DFT results

## orthorhombic In2TiO5 (Pnma)
G₀W₀@r2SCAN (with r2SCAN's spin-orbit coupling added) results
theoretical min. direct gap (G0W0, incl. SOC): 3.83 eV
theoretical energy difference between the lowest direct and fundamental quasiparticle gaps (G₀W₀ including spin–orbit coupling): 0.02 eV

## orthorhombic TiVO4 (C2221)
r2SCAN+U results
theoretical density: 4.01 g cm⁻³
formation energy ΔE_cp relative to the most competing phases: 30 meV atom⁻¹